r2SCAN run on an extra He atom in amorphous Ti35Al15N50, in one cell, at the most stable site, with nearby atoms N 2.40, N 2.44, N 2.47, Al 2.51, N 2.64, Al 2.73, N 2.73, Al 2.86, Ti 2.92, Ti 2.94, Ti 2.97, Ti 2.98, Ti 3.17, Ti 3.47, Ti 3.69 Å away (remark: a learned potential made the glass) finished: QTAIM charge on He = -0.06 e, estimated helium partial volume v_He = 2.3 Å³, shift in the cell's net magnetic moment on He addition = 0.08 Bohr magnetons, displacement of the most displaced host atom (Ti) = 0.91 Å